Calculated properties

crystal; space group; functional; calculated E_g [eV]
cubic Al3Cr2; No. 213; HSE06; 0.00
triclinic KO4Se; No. 2; vdW-DF-cx; 2.42